monoclinic (P21/c) HfO2 where Y occupies 3.12% of the cation sites and H occupies 1.56% of the anion sites, 0 GPa, Hf31YO63H quasirandom supercell, single configuration; r2SCAN+rVV10; average AIM (Bader) charge of Y 2.21 e; average AIM (Bader) charge of Hf 2.72 e; average AIM (Bader) charge of O -1.36 e; average AIM (Bader) charge of H -0.64 e
antipolar orthorhombic (Pbca) Hf0.5Zr0.5O2 with Y on 6.25% of the cation sites and P on 6.25% of the cation sites, stress-free, one quasi-random Hf14Zr14Y2P2O64 cell; r2SCAN+rVV10; average AIM (Bader) charge of Y 2.26 e; average AIM (Bader) charge of Hf 2.73 e; average AIM (Bader) charge of Zr 2.69 e; average AIM (Bader) charge of P 3.84 e; average AIM (Bader) charge of O -1.38 e